Calculated properties

Task: estimate the HISS result for germanium substituting for hafnium near the interface of amorphous HfO₂ on amorphous SiO₂ (0.1 Å deep in the a-HfO₂ layer measured from interface 2, bonded to 7 O) (remark: one site in one model; a metastable level in HSE06; the same calculation in HSE06 missed its lab check).
Answer: Fermi level above the amorphous HfO₂ VBM at which charge states 0 and -1 have equal formation energy 4.30 eV